Task: estimate the DFT-PBEsol result for neutral oxygen in an interstitial position in SnSi₂Ge₃ [P3m1, trigonal] (24-atom cell, from the pure elements).
Answer: defect formation enthalpy ΔH_f -2.31 eV

Q: What does hybrid DFT (HSE06) give for a (110)-oriented zinc blende cadmium telluride surface [F4̄3m, cubic] (11.4 Å film)?
A: The computed direct band gap is 2.194 eV.
In experiments on bulk CdTe (cubic, F-43m), the band gap is 1.44 eV (direct).

Q: What does PBE+D3 give for Sn₂GeSi₂CN₈ [Pm, monoclinic] (remark: doubtful: it includes the strain energy of another functional's geometry)?
A: The formation energy from the elements is -0.01 eV per atom.

Task: estimate the DFT (LDA) result for a (010)-oriented ScAl₃N₄ surface [Cm, monoclinic] (6.5 Å film).
Answer: ionization energy 5.28 eV

Task: estimate the EAM (force field) result for Mo [Im-3m].
Answer: VRH shear modulus G 123.7 GPa, Young's modulus (Voigt–Reuss–Hill average) 320.4 GPa, single-crystal elastic constant C11 449.4 GPa, single-crystal elastic constant C12 167.1 GPa, single-crystal elastic constant C44 113.2 GPa and Poisson's ratio (Hill) 0.295
Measurements on Mo (Im-3m) find a shear modulus of 122 GPa (298 K), a Young's modulus of 324 GPa (bcc), a C11 of 460 GPa (single crystal, 293 K, ultrasonic), a C12 of 173 GPa (bcc), a C44 of 109.2 GPa (single crystal, 273 K) and a Poisson's ratio of 0.31 (293 K).

Task: estimate the PET-MAD-S 1.6 (machine-learned potential) result for Nb₅VSn₂ [P4̄m2, tetragonal].
Answer: VRH shear modulus G 52.76 GPa, Young's modulus (Voigt–Reuss–Hill average) 140.4 GPa, frequency of the highest optical mode at Γ in the computed cell 220.4 1/cm, enthalpy of mixing ΔH_mix from the Pm3̄n end members V₃Sn and Nb₃Sn 23.81 meV/atom, Poisson's ratio (Hill) 0.331 and polycrystalline longitudinal sound velocity 4.918 km/s

Task: estimate the PBE+D3(BJ) result for a nanosheet of AlCl₃ (aluminium chloride) [C2/m, monoclinic] (5 layers).
Answer: cleavage energy 0.20 J/m²

Task: estimate the PBE0@PBE result for a (100)-oriented SnGeO₄ surface [Cmmm, orthorhombic] (16.3 Å film).
Answer: computed direct band gap 2.772 eV

Task: estimate the hybrid DFT (HSE06) result for a (010)-oriented Hg₂Zn₃S₄Se surface [Imm2, orthorhombic] (7.9 Å film).
Answer: electron affinity χ 3.94 eV

Q: What does PBE+D3(BJ) give for InAlGa2O6 [Cm]?
A: The average electron effective mass is 0.24 m_0.

Task: estimate the DFT-PBE result for AlGa₅P₆ [Cm, monoclinic].
Answer: minimum interatomic distance 2.379 angstrom

Task: estimate the BLYP result for the (010) surface of WTiSi2 [P-6m2] (7.4 Å film) (remark: doubtful: it includes the strain energy of another functional's geometry).
Answer: surface energy 1.39 J/m²

Q: What does DFT-PBE give for the (110) surface of AgPb [Pm-3m] (10.3 Å film)?
A: The avg. NN distance r_NN is 3.098 angstrom, the film thickness t from the outermost nuclear positions is 7.890 angstrom and the minimum interatomic distance is 3.086 angstrom.

Q: What does r2SCAN+D4 give for a (110)-oriented MgZnO₂ surface [P4/mmm, tetragonal] (8.5 Å film)?
A: The ionization energy is 4.59 eV.

Task: estimate the DFT-PBE result for silicon on the boron site in CaB₂PtO₆ [R3̄, rhombohedral] (12.5% Si).
Answer: net spin magnetization integrated over the cell 1 Bohr magnetons and highest spin moment of any atom 0.578 Bohr magnetons

Q: What does DFT-PBEsol give for a neutral vacancy on the lanthanum sublattice (site 3 of 3) in La₅YO₉ [R3, rhombohedral] (30-atom cell)?
A: The net spin magnetization integrated over the cell is 2.998 Bohr magnetons and the highest spin moment of any atom is 0.266 Bohr magnetons.

Q: What does rVV10 give for Mg2CdO3 [Immm]?
A: The computed direct band gap is 2.522 eV.

Q: What does HSE06@PBE give for a nanosheet of GaS (gallium(II) sulfide)?
A: The ionization energy is 6.75 eV.

Q: What does PBE+D3(BJ) give for silicon on the phosphorus site (site 1 of 2) in SnP₂O₆ (tin(II) metaphosphate) [R3, rhombohedral] (25% Si)?
A: The computed E_gap (HOMO-LUMO) is 0.234 eV.

Q: What does DFT (LDA) give for zirconium on the titanium site (site 2 of 2) in HfTi₃Si₈ [C222, orthorhombic] (1 in 6)?
A: The length of lattice vector a is 8.278 angstrom, the unit-cell parameter b is 8.601 angstrom, the lattice parameter c is 4.828 angstrom, the mean dopant-site bond length (CN = 10) is 2.748 angstrom and the relative change in mean atomic volume is 2.155 %.

Task: estimate the DFT-PBEsol result for a neutral Ge interstitial in SiGe [Pm] (32-atom cell, Si-rich) (remark: doubtful: it includes the strain energy of another functional's geometry).
Answer: defect formation enthalpy ΔH_f 2.48 eV

Task: estimate the DFT (r2SCAN) result for tin on the silicon site in Heusler Co₂MnSi [Fm3̄m, cubic] (1 in 8).
Answer: DOS near E_F (about ±0.4 eV) 0.290 states/eV per atom, net spin magnetization integrated over the cell 40 Bohr magnetons and highest spin moment of any atom 3.136 Bohr magnetons

Task: estimate the revTPSS result for a neutral Si vacancy (8-fold site) in C49 TiSi2 [Cmcm] (30-atom cell, Si-rich) (remark: doubtful: it includes the strain energy of another functional's geometry).
Answer: defect formation enthalpy ΔH_f 1.77 eV

Q: What does HSE06@PBE give for Nb substituting for Ta in LuTaO4 [P2/c] (1 in 4)?
A: The computed largest eigenvalue gap in the neighborhood of the Fermi level is 5.968 eV and the computed E_gap (HOMO-LUMO) is 5.968 eV.